We ran r2SCAN on the recoil ejection of SiCl2 from the surface of reconstructed amorphous SiO2 with free OH after addition of HCl at 4.1 per nm² (whole SiCl2 group kicked along the outward surface normal, 2 Si–O bonds to the surface, group's Si atom 1.29 Å below the topmost atom, 1.45 nm² cell, 0 K) (remark: a learned potential made the glass) and found that its mean length of its Si-O bonds to the surface (before the kick) is 1.60 Å, its mean Si-Cl bond length within the group (before the kick) is 2.02 Å, its total Bader charge of the group (before the kick) is 1.62 e, its Bader charge of the kicked Si (before the kick) is 3.09 e and its mean Bader charge of the O bonded to it (before the kick) is -1.62 e.